First-principles data

The (110) face of tetragonal GaTlSe₂ (I4/mcm) was studied in r2SCAN+rVV10 (remark: may be polar), where its surface energy γ equals 0.7 J/m2.

Within r2SCAN+rVV10, the (11-2) face of monoclinic InHg₈ (C2/m) (remark: perhaps lowered by a distortion) is found to have a surface energy γ of 0.5 J/m2.

Within r2SCAN+rVV10, the (100) surface of Ba2S3 (I41md) is found to have a surface energy γ of 0.5 J/m2.

Within r2SCAN, the (112) face of tetragonal Zn₂Fe₆C (P4/mmm) is found to have a surface energy γ of 2.1 J/m2.

The (301) face of tetragonal Ni₄LuAs₂ (P4₂/mnm) (nonmagnetic calculation) was studied in r2SCAN, where its surface energy γ equals 1.6 J/m2.

The (112) surface of Ni2MnGa (I4/mmm) was studied in r2SCAN, where its surface energy γ equals 1.7 J/m2.

The (112) face of tetragonal Ga₄Co₂Tc (P4/mmm) was studied in r2SCAN, where its surface energy γ equals 1.4 J/m2.

The (221) surface of CuBC4N4 (P-43m) was studied in r2SCAN (remark: perhaps lowered by a distortion), where its surface energy γ equals 0.4 J/m2.